DFT results

## tetragonal Ta4Rh5Sb5 (tantalum rhodium antimonide) (#82), (312) facet, outermost layer Rh, subsurface Ta4Rh3Sb4 and, on the other side, outermost layer RhSb, subsurface Ta4Rh3Sb4
DFT-r2SCAN results
mean surface energy: 1.80 J/m²
mean tensile surface stress averaged over directions: 2.0 N/m

## Nb2InC MAX phase (P63/mmc), (10-11) surface, ending in Nb over C and, on the other side, ending in In over Nb and C
DFT-r2SCAN results
mean surface energy: 1.98 J/m²
mean tensile surface stress averaged over directions: 2.1 N/m

## Fe3Co (P4/mmm), (001) surface, ending in FeCo over 2 Fe and, on the other side, ending in 2 Fe over FeCo
DFT-r2SCAN results
mean surface energy: 2.76 J/m²
mean tensile surface stress averaged over directions: 2.5 N/m

## (10-12) benitoite-type TiBaSi3O9 surface, outermost layer O, subsurface O and O and, on the other side, outermost layer O, subsurface Si
DFT-r2SCAN results
mean surface energy: 1.25 J/m²
mean tensile surface stress averaged over directions: 0.6 N/m

## tetragonal Ni2Pd5 intermetallic (#139), (001) facet, outermost layer Pd, subsurface Pd, Pd, Pd and Ni and, on the other side, outermost layer Pd, subsurface Ni
DFT-r2SCAN results
mean surface energy: 1.67 J/m²
mean tensile surface stress averaged over directions: 1.9 N/m

## monoclinic Y4In2O (yttrium indium oxide) (#11), (010) facet, outermost layer 2 Y, subsurface Y2In2O and, on the other side, outermost layer Y2In2O, subsurface 2 Y
DFT-r2SCAN results
mean surface energy: 1.15 J/m²
mean tensile surface stress averaged over directions: 0.3 N/m

## hexagonal Zr5Ga3 intermetallic (#193), (0001) facet, outermost layer Zr3Ga3, subsurface 2 Zr and, on the other side, outermost layer 2 Zr, subsurface Zr3Ga3
DFT-r2SCAN results
mean surface energy: 1.72 J/m²
mean tensile surface stress averaged over directions: 0.6 N/m

## monoclinic Ca5Si4 (calcium silicide) (#12), (001) facet, outermost layer Ca, subsurface CaSi and, on the other side, outermost layer CaSi, subsurface CaSi and CaSi
DFT-r2SCAN results
mean surface energy: 0.78 J/m²
mean tensile surface stress averaged over directions: 1.6 N/m